DFT results

Compound  Space group  Case  Method  DOS within ~0.2 eV of E_F [states/eV per atom]  Average Fermi velocity [10⁵ m/s]  Isotropically averaged Drude plasma energy [eV]  Mean ρ_0 × λ over crystal directions [10⁻¹⁶ Ω m²]
LiMgCuSn  F-43m  on the lattice of LiMgPtSn  DFT-r2SCAN  0.157  8.354  4.172  25.68